Simulation summary

## AuCoZr₂ (space group Amm2)
r2SCAN meta-GGA results
ρλ figure of merit along the worst transport axis: 39.4 ×10⁻¹⁶ Ω m²

## In₄La₃ (space group Immm)
r2SCAN meta-GGA results
ρλ figure of merit along the worst transport axis: 94.3 ×10⁻¹⁶ Ω m²
degree of transport spin polarisation: 14 %

## Ni₂La₂GeP (space group P6̄m2)
r2SCAN meta-GGA results
ρλ figure of merit along the worst transport axis: 121 ×10⁻¹⁶ Ω m²

## Sc₄CS (space group Imma)
r2SCAN meta-GGA results
ρλ figure of merit along the worst transport axis: 30.3 ×10⁻¹⁶ Ω m²

## Ir₃RuLa₂Ge₄ (space group P4̄m2)
r2SCAN meta-GGA results
ρλ figure of merit along the worst transport axis: 69.5 ×10⁻¹⁶ Ω m²

## Al₈SrBa₃ (space group R3m)
r2SCAN meta-GGA results
ρλ figure of merit along the worst transport axis: 17.6 ×10⁻¹⁶ Ω m²

## Zn₃CuHf₂ (space group Fmmm)
r2SCAN meta-GGA results
ρλ figure of merit along the worst transport axis: 14.2 ×10⁻¹⁶ Ω m²

## Ni9AlSb2 (space group P4/mmm)
r2SCAN meta-GGA results
ρλ figure of merit along the worst transport axis: 39.5 ×10⁻¹⁶ Ω m²

## MoW (space group C2/m)
r2SCAN meta-GGA results
ρλ figure of merit along the worst transport axis: 8.30 ×10⁻¹⁶ Ω m²

## HfAu8 (space group I4/mmm)
r2SCAN meta-GGA results
ρλ figure of merit along the worst transport axis: 15.2 ×10⁻¹⁶ Ω m²

## Ti2Se3S (space group Pm)
r2SCAN+rVV10 results
ρλ figure of merit along the worst transport axis: 431 ×10⁻¹⁶ Ω m²

## Cr₂W₃VB₄ (space group Amm2)
r2SCAN meta-GGA results
ρλ figure of merit along the worst transport axis: 13.8 ×10⁻¹⁶ Ω m²

## NiGe (space group P6/mmm)
r2SCAN meta-GGA results
ρλ figure of merit along the worst transport axis: 13.8 ×10⁻¹⁶ Ω m²

## La6P3TeS2 (space group C2/m)
r2SCAN+rVV10 results
ρλ figure of merit along the worst transport axis: 26.1 ×10⁻¹⁶ Ω m²

## Al₄Pt₃Ni (space group R3)
r2SCAN meta-GGA results
ρλ figure of merit along the worst transport axis: 37.8 ×10⁻¹⁶ Ω m²

## Ag₂Ca (space group Cmcm)
r2SCAN meta-GGA results
ρλ figure of merit along the worst transport axis: 17.9 ×10⁻¹⁶ Ω m²

## MnZr₃ (space group Cmcm)
r2SCAN meta-GGA results
ρλ figure of merit along the worst transport axis: 34.7 ×10⁻¹⁶ Ω m²

## Mo₆WNb₅ (space group Immm)
r2SCAN meta-GGA results
ρλ figure of merit along the worst transport axis: 8.38 ×10⁻¹⁶ Ω m²

## In₃CuCa₂ (space group Pmm2)
r2SCAN meta-GGA results
ρλ figure of merit along the worst transport axis: 33.4 ×10⁻¹⁶ Ω m²

## AlMg₂La (space group Cmcm)
r2SCAN meta-GGA results
ρλ figure of merit along the worst transport axis: 44.8 ×10⁻¹⁶ Ω m²

## In₂AgPt₉ (space group P4/mmm)
r2SCAN meta-GGA results
ρλ figure of merit along the worst transport axis: 10.5 ×10⁻¹⁶ Ω m²

## Ni₃Ca₄C₅ (space group C2/m)
r2SCAN meta-GGA results
ρλ figure of merit along the worst transport axis: 158 ×10⁻¹⁶ Ω m²

## Sn₃GaIn₃ (space group P1̄)
r2SCAN meta-GGA results
ρλ figure of merit along the worst transport axis: 12.7 ×10⁻¹⁶ Ω m²

## VWCo6 (space group P-6m2)
r2SCAN meta-GGA results
ρλ figure of merit along the worst transport axis: 34.5 ×10⁻¹⁶ Ω m²
degree of transport spin polarisation: -41 %

## AlGa₂PdSc₃Ge₂ (space group Amm2)
r2SCAN meta-GGA results
ρλ figure of merit along the worst transport axis: 28.3 ×10⁻¹⁶ Ω m²

## SnCuTe₂ (space group P2/m)
r2SCAN+rVV10 results
ρλ figure of merit along the worst transport axis: 60.5 ×10⁻¹⁶ Ω m²

## Ga₃Sc₅ (space group P6₃/mcm)
r2SCAN meta-GGA results
ρλ figure of merit along the worst transport axis: 27.1 ×10⁻¹⁶ Ω m²

## In₃Mg₄ (space group P6₃/m)
r2SCAN meta-GGA results
ρλ figure of merit along the worst transport axis: 13.0 ×10⁻¹⁶ Ω m²

## Sr2Pt4ZnSi3 (space group P-4m2)
r2SCAN meta-GGA results
ρλ figure of merit along the worst transport axis: 27.4 ×10⁻¹⁶ Ω m²

## BiSc₅Sb₄ (space group Immm)
r2SCAN+rVV10 results
ρλ figure of merit along the worst transport axis: 48.4 ×10⁻¹⁶ Ω m²

## ZnLa₄Se₃ (space group I4/mmm)
r2SCAN+rVV10 results
ρλ figure of merit along the worst transport axis: 44.8 ×10⁻¹⁶ Ω m²

## InZn₃La₂ (space group Fmmm)
r2SCAN meta-GGA results
ρλ figure of merit along the worst transport axis: 28.2 ×10⁻¹⁶ Ω m²
degree of transport spin polarisation: 22 %